DFT results

When lead-site copper (Cu_Pb) in tetragonal lead(II) titanate in #99 is calculated with HSE (remark: this method missed its lab check), the highest stable charge is 1 e and the lowest stable charge is -1 e. When silicon-site boron (B_Si) in ordered Ge0.25Si0.75 in #115 (ordered alloy, 1c site with 4 Si nearest neighbors at an average distance of 2.36 Å) is calculated with DD-RSH-CAM (remark: this method missed its lab check), the highest stable charge is 0.00 e and the lowest stable charge is -1 e. We ran DD-RSH-CAM on germanium-site iron (Fe_Ge) in α-quartz germanium(IV) oxide in #152 (remark: the carriers may be the host's own; a charge may not be stable; this method missed its lab check) and found that its highest stable charge is 2 e. We ran DD-RSH-CAM on gallium-site tungsten (W_Ga) in gallium(III) antimonide and found that its highest stable charge is 1 e and its lowest stable charge is -1 e. We ran r2SCAN with HSE06 band edges on Bi on La's site in hexagonal La2O3 in P-3m1 (remark: a further charge may be stable) and found that its highest stable charge is 0.00 e and its lowest stable charge is -4 e. When W on In's site in zinc-blende InSb in F-43m is calculated with DD-RSH-CAM (remark: a further charge may be stable; this method missed its lab check), the highest stable charge is 1 e and the lowest stable charge is 0.00 e. We ran DD-RSH-CAM on the palladium interstitial (Pd_i) in rutile titanium(IV) oxide in #136 (remark: a further charge may be stable; a lower state may be missing; this method missed its lab check) and found that its highest stable charge is 4 e and its lowest stable charge is 0.00 e. When the fluorine interstitial (F_i) in rhombohedral moly disulfide is calculated with DD-RSH-CAM (remark: a lower state may be missing; this method missed its lab check), the highest stable charge is 1 e and the lowest stable charge is -1 e. We ran HSE on the chlorine interstitial (Cl_i) in ordered In0.125Al0.875N in #8 (alloy with an ordered atomic arrangement) (remark: a lower state may be missing; this method missed its lab check) and found that its highest stable charge is 1 e and its lowest stable charge is -1 e. When the argon interstitial (Ar_i) in rhombohedral barium metatitanate is calculated with DD-RSH-CAM (remark: the carriers may be the host's own; a lower state may be missing; a charge may not be stable; this method missed its lab check), the highest stable charge is 4 e. We ran HSE on O on Ge's site in diamond-cubic Ge in Fd-3m (remark: a further charge may be stable; this method missed its lab check) and found that its highest stable charge is 0.00 e. When the titanium interstitial (Ti_i) in trigonal tellurium in #152 is calculated with DD-RSH-CAM (remark: a lower state may be missing; a further charge may be stable; this method missed its lab check), the highest stable charge is 2 e and the lowest stable charge is 0.00 e. We ran HSE on aluminum-site zirconium (Zr_Al) in aluminium antimonide (remark: this method missed its lab check) and found that its highest stable charge is 1 e and its lowest stable charge is -1 e. We ran DD-RSH-CAM on cadmium-site zinc (Zn_Cd) in wurtzite cadmium monosulfide (remark: a charge may not be stable; a further charge may be stable) and found that its highest stable charge is 2 e and its lowest stable charge is 0.00 e. We ran DD-RSH-CAM on the hydrogen interstitial (H_i) in indium monophosphide (remark: this method missed its lab check) and found that its highest stable charge is 1 e and its lowest stable charge is -1 e. When oxygen-site sulfur (S_O) in yttrium aluminum garnet (Y3Al5O12) is calculated with HSE (remark: a further charge may be stable), the highest stable charge is 6 e and the lowest stable charge is 0.00 e.